Simulation summary

Sn3Ca12SiO4 (space group #123) by HSE (remark: doubtful: it includes the strain energy of another functional's geometry) → mixing energy relative to Ca3SiO and Ca3SnO in the Pnma structure 5.588 meV atom⁻¹